Computed values

| Crystal | Symmetry | Case | Method | Remark | Result |
|---|---|---|---|---|---|
| SiH2(NH2)-H + HO2⁻ reaction in water oxidizing the Si-H bond (cluster model of hydrogen-rich nitride or polysilazane) | - | with 3 extra water molecules treated explicitly, 1 mol L⁻¹ etchant, oxidation via a multistep mechanism | DLPNO-CCSD(T)/CBS//B3LYP-D4 plus ωB97M-V/SMD solvation | this method missed its lab check; probably overstates the barrier, as another protonated group would leave first | free energy of activation ΔG_act (25 °C, max. rise from reactants or any prior minimum) 58.7 kJ/mol; log10 k (Eyring, per bond, k in s⁻¹, 25 °C, 1 M etchant) 2.5 |
| the transition state of the gas-phase addition MoO2Cl2 + HF → MoO(OH)Cl2F | - | singlet path | ωB97X-D3(BJ) | - | absolute value of the imaginary frequency 906 cm⁻¹; sum of Hirshfeld atomic charges Σq over the fragment from reactant 1 0.16 e |
| Co(CO)3(NO)* → Co(CO)2(NO)* + CO* on CoSi2(111) with Si termination and a CO precoverage of 3.6 per nm² | - | slab cell with a surface area of 1.12 nm² | rev-vdW-DF2 | - | Co-C separation at the saddle point for the dissociating bond 2.50 Å; modulus of the imaginary harmonic frequency of the transition structure on a rigid slab 147 cm⁻¹; Bader charge on the adsorbate in the transition state (net) -1.29 e; ZPE correction to Ea,fwd -0.04 eV |
| gallium interstitial close to the amorphous Al2O3/amorphous InGaZn4O7 interface | - | on the amorphous InGaZn4O7 side of interface 1 at 1.0 Å, 5 O neighbours in the +3 state and 3 O + 1 Zn in the +1 state | hybrid DFT (HSE06) | one site in one model; the defect moves or rebonds away from this site | total spin magnetisation in charge state +3 0.00 Bohr magnetons; shortest bond length of the Ga atom, to O, charge state +3 1.827 Å; IAO partial charge on Ga (charge state +3) 1.12 e |
| reaction of Si(OH)3-OH with the HF2⁻ ion in water that breaks the Si-O bond | - | 6 additional explicit water molecules, 1 M etchant, associative mechanism | PBE0-D3(BJ)/SMD//B3LYP-D4 | this method missed its lab check; the change with temperature is unreliable | log10 k (Eyring, per bond, k in s⁻¹, 80 °C, 1 M etchant) 3.7 |
| amorphous indium gallium zinc oxide with an atomic ratio of In:Ga:Zn = 2:1:2 | - | O atom (bonded to 1 In and 2 Zn; 3.83 Å from the defect) at an O vacancy with one H 2.3 Å away (charge -1; as H on metal; the missing O was bonded to 2 In and 1 Zn; the metals nearest to the vacant site are In at 1.6 Å, In at 1.8 Å, Zn at 2.3 Å, Zn at 2.8 Å and Zn at 3.3 Å) | DFT (r2SCAN) | such values missed their lab check; a learned potential made the glass; metals trap two of the electrons, and in HSE06 such forms are almost never as stable as charge +1 | ¹⁷O QCC (C_Q) 4.68 MHz; quadrupolar asymmetry parameter ηQ 0.61 |
| short-circuited SrMoO3/KNbO3/SrMoO3 (001) capacitor with a tetragonal P4mm film and SrO-terminated electrodes | - | 17 cation planes thick, ending in NbO2, cubic perovskite SrMoO3 strained to fit the film, started as one domain, polarity named as it started, at the interface that the polarization points toward | r2SCAN+rVV10 | not checked against measurements; the film split into two opposed domains, so its polarization and field are only means | Nb(film)–O(electrode) contacts per unit interface area 6.3 per nm²; shortest Nb(film)–O(electrode) distance 2.07 Å; average Nb(film)–O(electrode) contact distance 2.07 Å; O(film)–Sr(electrode) contacts per unit interface area 25.4 per nm²; shortest O(film)–Sr(electrode) distance 2.71 Å; average O(film)–Sr(electrode) contact distance 2.71 Å |
| non-crystalline SiO2 of normal mass density from a bond-switching simulation | - | one HF molecule, at one cell's bottleneck, in a ring of 8 Si and 8 O atoms, centred 1.98 Å from the nearest atom of the undisturbed glass, closest contact H to O 1.60 Å | r2SCAN on r2SCAN+rVV10 geometries | not checked against measurements; the glass is a bond-switching model | bottleneck energy of the easiest permeation path through the glass, relative to the permeant in vacuum 0.23 eV; activation energy for diffusion, from the most stable site to the top of the easiest path through the glass 0.69 eV |
| Al adatom on Ir(100) | - | - | RPBE | the same calculation in r2SCAN+rVV10 missed its lab check on metal adatoms | adsorption energy relative to the free atom (negative = bound) -5.026 eV |
| corundum (Al2O3) | - | beryllium dopant on an aluminum site (Be_Al), total magnetization (μB): 2 for q = +1, 1 for q = 0 | HISS | - | configuration-coordinate difference ΔQ between the q = +1 and q = 0 equilibrium geometries 1.60 amu^½ Å; max. atomic displacement, +1/0 0.16 Å |
| a free-standing (101) film of 6 cation layers cut from anatase (I41/amd) TiO2 | - | 2×1 cell, bare, doped with 1 Ge for Ti per 39 Å² cell, dopants in the outermost cation layer | r2SCAN+rVV10 | not checked against measurements | solution energy (taking up rutile GeO2 and giving off rutile TiO2) 0.471 eV per Ge; change in the vacuum level difference across the slab relative to the undoped slab (surface closer to the dopants minus surface farther away) 0.11 eV |
| h-BN | P63/mmc | C on B's site next to a vacancy of N, at the measured lattice, charge +1, Cs symmetry | hybrid DFT (HSE06) | - | average distance between the defect C atom and 2 neighboring N atoms 1.325 Å |
| amorphous indium gallium zinc oxide with an atomic ratio of In:Ga:Zn = 3:1:1 | - | H atom (neighbours In at 1.73 Å (which has 4 O); nearest O at 2.47 and 2.71 Å) at an O vacancy holding one H (charge -1; as H on metal; the missing O was bonded to 2 In and 1 Ga; nearest metals In at 2.0 Å, Ga at 2.2 Å, In at 2.3 Å, In at 3.4 Å and Ga at 3.6 Å) | LAK on r2SCAN geometries | such values missed their lab check, which had only other elements; a learned potential made the glass; metals trap two of the electrons, and in HSE06 such forms are almost never as stable as charge +1 | ²H quadrupole coupling constant C_Q 0.059 MHz; quadrupolar asymmetry parameter ηQ 0.10 |
| silicon oxycarbide (amorphous, 9 at% C, 0 at% H, model formula Si42C10O64) | - | reaction Si-O + HBr → Si-Br + H-O of one molecule with one Si-O bond, representative scissile bond of 1.63 Å, attacked Si center 4-fold coordinated by O, departing O 2-fold by Si with a bond angle of 134° | PBE0-D3(BJ) on r2SCAN+rVV10 geometries | not checked against measurements; the glass is a bond-switching model | energy of the molecular precursor state relative to the gas-phase molecule plus the empty glass -0.44 eV |
| Si3Ge (P-4m2) doped with boron to 1.9×10²⁰ cm⁻³ (0.521% of the silicon sites) | - | ordered alloy, supercell with periodic neutral dopants, site neighbouring 4 Si, lattice constants from r2SCAN for the undoped host, -42m site, no spin-orbit | DFT (r2SCAN) | the same calculation in HSE06 missed its lab check; another form is close in energy, and other methods may prefer it | free-hole optical mass m_opt 0.315 m0; bare plasma frequency ωp 0.908 eV |
| clean hexagonal La2O3(0001) | - | O atom (bonded to C, and to La of the surface; accepting an H bond from O) of intact adsorbed hexafluoroacetylacetone (enol), adsorbate coverage of 0.83 per nm² | r2SCAN ΔSCF on r2SCAN+rVV10 geometries | not checked against measurements; a little less sure, as it converged slowly | shift in O 1s binding energy from O bonded to C in gaseous Hhfac -2.98 eV; final-state (screening) contribution to the O 1s core-level binding-energy shift relative to O bonded to C in gaseous Hhfac -1.20 eV |
| single interstitial Nb atom in a-Ru72B28 | - | geometry-optimized from the largest cavities, site average | RPBE on r2SCAN geometries | the same calculation in r2SCAN missed its lab check; a learned potential made the glass; other atoms move most in some hops; single hops understate the barrier to diffusion | single-hop diffusion barrier, easiest hop 2.29 eV |
| splitting of Ti(OH)F2-OTi(OH)3 (TiO2 model cluster) at the Ti–O bond by H2O2 (its O–O bond remaining unbroken) under aqueous conditions | - | 3 additional explicit water molecules, 1 M etchant, pathway in which the metal first binds the incoming group | ωB97M-V/SMD//B3LYP-D4 | this method missed its lab check; the metal has fewer neighbors than in many solids, so may react far more easily than its film; the metal may hold too few waters; ωB97M-V's barriers on metals are below measured ones; forms with a further bridge, which can be much lower, were left out | free energy of activation ΔG_act (25 °C, max. rise from reactants or any prior minimum) 38.3 kJ/mol; log10 k (Eyring, per bond, k in s⁻¹, 25 °C, 1 M etchant) 6.1 |
| clean Cu(111) | - | one impact of a neutral 5 eV O atom, normal incidence, impact parameters 0.71 and 1.90 Å to two top-layer Cu atoms, slab at 0 K, depth measured from the topmost host atom, positive inward | r2SCAN molecular dynamics | one trajectory, not a mean | depth coordinate of the projectile at time 1.2 fs -2.81 Å; depth coordinate of the projectile at time 9 fs -2.17 Å; depth coordinate of the projectile at time 15.8 fs -1.54 Å; depth coordinate of the projectile at time 22.2 fs -1.05 Å; depth coordinate of the projectile at time 24.7 fs -1.00 Å; depth coordinate of the projectile at time 32.5 fs -1.05 Å |
| ZrB2 | P6/mmm | dissolved Hf, element-rich limits at μi = μi(pure element) or where a vacancy formation energy reaches zero, other compounds neglected | RPBE on r2SCAN geometries | the same calculation in r2SCAN missed its lab check; may not be converged with the cell's size; this route is in doubt | Q (V_Zr mechanism, equilibrium, Zr-rich, from the most stable site) 10.98 eV; equilibrium Ea for Zr-vacancy-assisted diffusion from the ground-state site, B-rich 7.99 eV |
| clean Ta(110) | - | ordered monolayer of the carboxylic acid C8H8O2 (R-COOH → RCOO* + ½ H2, R = benzyl), grafting density 3.72 molecules/nm², 2 per simulation cell | r2SCAN+rVV10 on rev-vdW-DF2 geometries | this kind of calculation missed its lab check; such changes were mostly too negative; a carboxylate has bent over, and binds through its carbon too | work-function modification Δϕ due to the coating -1.27 eV |
| single interstitial Rh atom in a-Al2SiO5 | - | in charge state +1, mean value across supercells | HSE06 on r2SCAN geometries | not checked against measurements; a learned potential made the glass; an electronic state is unsure | Em (10 Å, from lowest-energy site) 1.68 eV |
| TiN(111), with a full layer of F in the places of the next N | - | recoil ejection of N from the surface, N recoil perpendicular to and away from the surface, site 2.45 Å below the outermost atom, 6 N–Ti surface bonds, cell area 0.93 nm², 0 K | r2SCAN molecular dynamics | not checked against measurements; it probably has to squeeze past another atom | recoil ejection threshold 17.1 eV; Eth(recoil)/E_removal(frozen atoms) 2.04 |
| N in place of O at the 180° domain wall on (21-30) in wurtzite ZnO | - | an IDB* with a kink every 2½ cells, whose step moves those kinks, charge -1, one defect per 89 Å² of wall | LDA on r2SCAN+rVV10 geometries | not checked against measurements | domain-wall motion barrier without the defect, for the same wall area 0.524 eV |
| bare θ-TaN(0001), ending in Ta | - | C atom (in C2H6Si; bonded to 3 H and Si, and to Ta of the surface) of reacted SiMe3Cl (split into C2H6Si (on Ta), CH3 (on Ta) and Cl (on Ta)), adsorbate coverage of 1.12 per nm² | r2SCAN+rVV10 | the surface is metastable, as it has a lower form; other products may be lower | minimum C–H bond length 1.09 Å; C-H bond length (max) 1.13 Å; length of the C–Si bond 1.91 Å; bond length between adsorbate C and surface Ta 2.62 Å; height along the surface normal, measured from the adsorbate-free slab's topmost heavy atom 2.7 Å |
| rock salt ZnO with Se on 4.17% of the anion sites | - | Zn48O46Se2 cell at its equilibrium lattice parameters | r2SCAN+rVV10 | the same calculation in HSE06 missed its lab check | calculated energy band gap (counting any defect levels) 1.36 eV |
| H abstraction from HCOOH* to give HCOO* and H* on Ru(10-15) bearing 1.8 PhEt per nm² | - | 1.69 nm² cell, PhEt: ethylbenzene | harmonic transition-state theory on rev-vdW-DF2 | this method missed its lab check on clean surfaces' barriers; any barrier to entering the layer is left out | log10 γ (reaction probability per gas-phase collision with the surface, no blocking by the layer, 300 °C) 0.0 |
| aqueous conversion of [Zr(C3H4O3)(H2O)6]²⁺ (square antiprismatic, singlet, ligand bound by 1 alcohol O and 1 carboxyl O) to [Zr(C3H5O3)(OH)(H2O)5]²⁺ (dodecahedral, singlet, ligand bound by 1 alcohol OH and 1 carboxyl O, protonated at coordinated alcohol O) | - | balanced by liquid water; ligand, in any protonation state: L-lactate | ωB97M-V/SMD//B3LYP-D4 with no outer waters | not checked against measurements | standard ΔG at 25 °C 7.4 kJ/mol |
| V on Zr's site in amorphous Zr41Si11N48 | - | mean over sites | PBEsol on r2SCAN geometries | not checked against measurements; a learned potential made the glass | substitutional energy with respect to bulk vanadium and bulk zirconium 1.81 eV |
| 4H-SiC | - | scandium–nitrogen complex (Sc_Si–N_C), 4H structure, charge state 0, at the carbon site coordinated by 4 Si at 1.88 to 1.90 Å and the silicon site coordinated by 4 C at 1.88 to 1.89 Å | DFT (r2SCAN) | such values missed their lab check | Si 2p core-electron binding energy shift ΔCEBE referenced to defect-free bulk (initial-state model, mean of 3 atoms at a distance of 2.3 Å from the defect centre) 0.57 eV; average initial-state C 1s core-level shift (CLS, binding-energy scale) from pristine bulk for 2 atoms in the shell 2.7 Å from the defect center, lower in value of the shell's 2 environments -0.92 eV; initial-state ΔEB(C 1s) w.r.t. perfect crystal (one atom at r = 2.7 Å from defect center, higher-valued of 2 site types at this r) -0.83 eV; C 1s binding energy shift relative to defect-free bulk in the initial-state approximation (single atom 2.8 Å from the defect centre) 0.43 eV; C 1s binding energy shift relative to defect-free bulk in the initial-state approximation (single atom 3.1 Å from the defect centre) 0.24 eV; Si 2p core-electron binding energy shift ΔCEBE referenced to defect-free bulk (initial-state model, mean of 2 atoms at a distance of 3.3 Å from the defect centre) -0.12 eV |
| chlorinated rutile TiO2(110), with 2.6 terminal Cl and 2.6 bridging Cl per nm² | - | recoil ejection of TiCl from the surface, kick along the outward normal to the group TiCl as a whole, which has 5 Ti-O bonds to the surface and whose Ti lies 2.21 Å below the highest atom, 1.15 nm² cell at 0 K, one trajectory after a recoil of 23.34 eV | r2SCAN molecular dynamics | - | potential energy change ΔV at 7.38 fs along the trajectory 1.13 eV; potential energy change ΔV at 14.93 fs along the trajectory 3.76 eV; potential energy change ΔV at 22.81 fs along the trajectory 6.88 eV; potential energy change ΔV at 31.3 fs along the trajectory 9.61 eV; potential energy change ΔV at 42.47 fs along the trajectory 12.17 eV; potential energy change ΔV at 56.11 fs along the trajectory 14.87 eV |
| bare (0001) face of beta-Si3N4 | - | C atom (bonded to 2 H, N and C; C-N 1.49 Å, C-C 1.52 Å) of intact adsorbed SiH2(NEt2)2, adsorbate coverage of 0.67 per nm² | r2SCAN on r2SCAN+rVV10 geometries | the surface is metastable, as it has a lower form; partly dissociated, with a bond stretched by over 18%; at best metastable, as a reacted form is lower | net Bader charge of the carbon atom in the ground state 0.26 e; Bader charge on core-ionised C, counting the hole's positive charge -0.76 e; adsorbate Bader electron gain in the core-hole state (overstates charge transfer) 0.17 |